DFT results

SnTa2O6 (space group Pnma)
functional: r2SCAN meta-GGA
magnetic moment per atom: 0.00 μB/atom

Zr₂Al₂SiTe (space group Cmcm, #63)
functional: r2SCAN+rVV10
magnetic moment per atom: 0.00 μB/atom

Zn₃InAl₅Se₁₂ (space group C2, #5)
functional: HSE06 hybrid DFT
calculated bandgap energy: 2.74 eV

MnNi₁₅Cu₄ (space group P1̄, #2)
functional: r2SCAN meta-GGA
remark: the magnetic order is undecided
magnetic moment per atom: 0.70 μB/atom

YNb₃O₆ (space group P1̄, #2)
functional: r2SCAN meta-GGA
formation energy: -2.82 eV atom⁻¹

Zn2Pt3O8 (space group P4332)
functional: r2SCAN meta-GGA
mass per unit volume: 9.18 g/cm^3
decomposition energy (negative if stable): 79 meV atom⁻¹
energy of cohesion: 4.13 eV atom⁻¹

V3SbTe2 (space group Cmcm), (021) surface, slab: large
functional: RPBE
hydrogen adsorption energy calculated with the RPBE functional: 0.01 eV

Zn₂ScAlO₅ (space group P6₃/mmc, #194)
functional: r2SCAN meta-GGA
formation energy: -2.70 eV atom⁻¹

BaLa₁₁ (space group P3̄m1, #164)
functional: r2SCAN+rVV10
remark: the magnetic order is undecided
largest local moment: 0.09 μB
spontaneous magnetization: 0.00 T
absolute value of the spin polarization at E_F: 3 %

TiTe (space group P63/mmc)
functional: r2SCAN meta-GGA
remark: the magnetic order is undecided
magnetic moment per atom: 0.00 μB/atom

VSb2I2 (space group P-3m1), ion: I, by: vacancy, directions: 1
functional: a search for hops corrected in HSE06 (with a learned potential, which alone relaxed some or all structures)
V_I hopping barrier E_mig for the easiest percolating pathway at the HSE06 level: 1.23 eV

La₂CoHfO₆ (space group P2₁/c, #14)
functional: r2SCAN+U+rVV10
mass per unit volume: 7.73 g/cm^3
decomposition energy (negative if stable): -6 meV atom⁻¹